LAK on r²SCAN geometries predicts that an In atom (bonded to 5 O; 2.73 Å from the defect) at interstitial H (charge +1; as a hydroxyl; nearest metals Ga at 2.5 Å, Zn at 2.6 Å, Zn at 2.6 Å, Ga at 2.7 Å and In at 2.7 Å) in amorphous phase of In-Ga-Zn-O with 1:1:2 cation stoichiometry (remark: such values missed their lab check, which had only other elements; a learned potential made the glass; the sign means little, as η is near 1) has a ¹¹⁵In nuclear quadrupole coupling constant (C_Q) of 210 MHz.